DFT results

Compound & Symmetry & Functional & Result \\
\hline
InSr2Ge2 & P4/mbm, #127 & r²SCAN & bare conduction-electron plasma energy Ep 3.28 eV; minimum unscreened plasma energy over polarizations 2.66 eV; ħω of the lowest plasmon 11.86 eV; plasmonic quality factor −ε1/ε2 at 633 nm 0.05; opaque-surface solar absorptance α_sol 48 %; visible light transmittance of a 10 nm film 26 % \\
PtIrLa2 & Amm2, #38 & r²SCAN & bare conduction-electron plasma energy Ep 4.66 eV; minimum unscreened plasma energy over polarizations 4.14 eV; ħω of the lowest plasmon 11.07 eV; opaque-surface solar absorptance α_sol 45 %; visible light transmittance of a 10 nm film 19 %; hyperbolic window width 0.00 eV \\